Simulation summary

According to GGA-PBE, Hf1 N2 V1 [Pmmn] has a bulk modulus of 275 GPa.
According to PBE+D3(BJ), Mo1 S1 Se1 [P-6m2] has a bulk modulus of 59 GPa.
According to PET-OMat-S+D3(BJ) (machine-learned potential), Bi1 Sb1 Se1 Te2 [Cm] has a bulk modulus of 37 GPa.
When O3 Pb1 Zr1 (orthorhombic perovskite, Pbam) at ambient pressure is measured, the bulk modulus is 154 GPa. According to rVV10, O3 Pb1 Zr1 [Pm-3m] (under 5 GPa) has a bulk modulus of 180 GPa.
At the MACE-MPA-0 (machine-learned potential) level, Co1 Ge1 Pt1 Si1 [Pmn2_1] shows a bulk modulus of 174 GPa.
Experimentally, Cd1 O1 (Fm-3m) has a bulk modulus of 140 GPa. According to GGA-PBEsol, Cd1 O1 [F-43m] has a bulk modulus of 105 GPa.
When KTaO3 (Pm-3m) is measured, the bulk modulus is 235 GPa (cubic perovskite, adiabatic). According to GGA-PBEsol, cubic perovskite KTaO3 has a bulk modulus of 203 GPa.
According to MACE-MPA-0 (machine-learned potential), Ni1 Si4 Zr1 [R-3m] has a bulk modulus of 107 GPa.